Simulation summary

MVS predicts that the Ni_{Pt} defect in Pt1 Te2 in P-3m1, No. 164 (1-in-9 replacement) has a density of states within about 0.4 eV of the Fermi level of 0.323 states/eV per atom.
vdW-DF-cx gives O1 Zn2 Zr4 in P-1, No. 2 a density of states within about 0.4 eV of the Fermi level of 0.819 states/eV per atom.
HSE gives vanadium incorporated on the tantalum sublattice in Mo3 Ta1 W1 in I4mm, No. 107 (V doping level: 11.1%) a density of states within about 0.4 eV of the Fermi level of 0.317 states/eV per atom.
GGA-PBEsol predicts that the Zn_{Mn} defect in Al1 Hf1 Mn4 in F-43m, No. 216 (1-in-16 replacement) has a density of states within about 0.4 eV of the Fermi level of 1.159 states/eV per atom, a spin polarisation near the Fermi level of 7.31 % and a largest spin moment on one atom of 0.510 μB.
GGA-PBEsol gives Hf3Zr2TiN6 in P-3m1 a density of states within about 0.4 eV of the Fermi level of 0.320 states/eV per atom.
HISS predicts that the P_{Ge} defect in C1 Ge1 Si6 in R3m, No. 160 (1-in-4 replacement) has a density of states within about 0.4 eV of the Fermi level of 0.087 states/eV per atom.
HSE12 predicts that the Vac_{Ba} (q = 0) defect in Au1 Ba1 Ge1 Zn2 in I4mm, No. 107 (25-atom host supercell) has a density of states within about 0.4 eV of the Fermi level of 0.305 states/eV per atom.
HSE predicts that the B_{C} defect (next to 3 Ta and 3 V) in C5 Ta3 V2 in C2/m, No. 12 (1-in-15 replacement) has a density of states within about 0.4 eV of the Fermi level of 0.240 states/eV per atom.
r²SCAN gives Ag2 Au9 Cu1 in Cmmm, No. 65 a density of states within about 0.4 eV of the Fermi level of 0.259 states/eV per atom, a shear modulus (Hill average) of 21.82 GPa, a Young's modulus (Hill average) of 62.30 GPa, a highest zone-centre vibration of the computed cell of 163.3 cm⁻¹, an energy of mixing from Au3Cu and Au3Ag in the P4/mmm structure of 17.45 meV/atom and a Poisson's ratio (Hill average) of 0.427.
GGA-PBEsol predicts that Au3 In3 S3 Se2 Te1 in Cm, No. 8 has a density of states within about 0.4 eV of the Fermi level of 0.270 states/eV per atom, a highest zone-centre vibration of the computed cell of 226.5 cm⁻¹ and an energy of mixing from AuInSTe and AuInSSe in the R3m structure of 2.737 meV/atom.
r²SCAN+D3(BJ) gives As3 Ga2 In6 N5 in P3m1, No. 156 a density of states within about 0.4 eV of the Fermi level of 0.096 states/eV per atom.
r²SCAN gives Hf1 N3 Zr2 in P-6m2, No. 187 a density of states within about 0.4 eV of the Fermi level of 0.237 states/eV per atom.
r²SCAN gives the O_{i} (q = 0) defect in AlB2-type HfB2 in P6/mmm, No. 191 (24-atom host supercell) a density of states within about 0.4 eV of the Fermi level of 0.141 states/eV per atom.
GGA-PBEsol gives Pb substituting for Ti (3-fold site) in TiO in P-62m (1 in 18) a density of states within about 0.4 eV of the Fermi level of 0.226 states/eV per atom.
HISS gives the Mo_{Ga} (q = 0) defect in Co1 Ga1 Mo1 in I4mm, No. 107 (27-atom host supercell) a density of states within about 0.4 eV of the Fermi level of 0.310 states/eV per atom, a spin polarisation near the Fermi level of -28.45 % and a largest spin moment on one atom of 1.802 μB.
r²SCAN predicts that Cr1 P1 Ta1 in P-62m, No. 189 has a density of states within about 0.4 eV of the Fermi level of 0.650 states/eV per atom, a shear modulus (Hill average) of 98.77 GPa, a Young's modulus (Hill average) of 264.5 GPa, an elastic constant C11 of 377.2 GPa, an elastic constant C12 of 191.4 GPa and an elastic constant C13 of 249.2 GPa.
r²SCAN predicts that Ag1 Bi1 S1 Te1 in P4/nmm, No. 129 has a density of states within about 0.4 eV of the Fermi level of 0.222 states/eV per atom.
LDA gives the Mg_{Cd} defect in As2 Cd1 Sn2 in R-3m, No. 166 (Mg doping level: 14.3%) a density of states within about 0.4 eV of the Fermi level of 0.297 states/eV per atom.
LDA gives the Zn_{Ti} (q = 0) defect (site 2 of 2) in In1 O2 Ti4 Zn1 in P-6m2, No. 187 (32-atom host supercell) a density of states within about 0.4 eV of the Fermi level of 0.633 states/eV per atom.
GGA-PBEsol predicts that Ag1 Al1 Cu5 Pt1 in R3m, No. 160 has a density of states within about 0.4 eV of the Fermi level of 0.354 states/eV per atom.
GGA-PBEsol predicts that the Fe_{Pt} defect in Ag1 Pt1 Y2 in P4/mmm, No. 123 (1-in-8 replacement) has a density of states within about 0.4 eV of the Fermi level of 0.742 states/eV per atom, a spin polarisation near the Fermi level of -6.47 %, a net spin moment of the cell of 0.860 μB and a largest spin moment on one atom of 1.439 μB.
HSE predicts that LaPt4Ni in P-31m has a density of states within about 0.4 eV of the Fermi level of 0.531 states/eV per atom.
LDA gives Pd10CdNi in C2/m a density of states within about 0.4 eV of the Fermi level of 1.514 states/eV per atom, a spin polarisation near the Fermi level of -20.06 % and a largest spin moment on one atom of 0.891 μB.
vdW-DF-cx predicts that Al6 Au1 Ba1 in P4/mmm, No. 123 has a density of states within about 0.4 eV of the Fermi level of 0.262 states/eV per atom.